Simulation summary

Calculations on Ag2 Ga1 In1 S4 in I-42m, tetragonal with LAK yield a theoretical bandgap energy of 1.23 eV.
With EAM (force field), we obtain for A15 Mo3Al (+2.25% (111) biaxial strain, out-of-plane dimension fixed) a strain-induced change in total energy of 25.20 meV per atom and a mean in-plane stress σ_∥ (positive = tensile) of 10.72 GPa.
With DFT (PBEsol), we obtain for Be1 Pb1 Te4 Zn2 in P3m1, trigonal a theoretical E_g^dir of 1.132 eV.
Calculations on Al1 Cs2 H5 in P4/mmm, tetragonal with r2SCAN+SOC yield an average volume per atom of 19.9 Å3/atom.
Calculations on Ca4 O5 S3 Sn2 in Pm, monoclinic (-1% (001) biaxial strain) with PBE0-1/3 yield a theoretical bandgap energy of 3.23 eV.
With r2SCAN meta-GGA, we obtain for V4HgO10 in Amm2 (on the lattice of V4ZnO10) a maximum spin magnetic moment on a single atom of 0.686 μ_B.
With rev-vdW-DF2, we obtain for Mg1 O3 Sn2 in C2/m, monoclinic (-3% (001) biaxial strain) an average volume per atom of 16.3 Å3/atom.
Calculations on Mn1 Ni1 Rh1 Zn1 in Pmmm, orthorhombic with SevenNet-0 (machine-learned potential) yield a bulk modulus B of 141 GPa.